When cubic Na2TlBi (Fm-3m, No. 225) (temperature: 300) is calculated with scattering in proportion to the density of states in r2SCAN with spin-orbit coupling, the undoped Seebeck coefficient at 300 K (scattering rate proportional to the DOS) is -47 uV/K.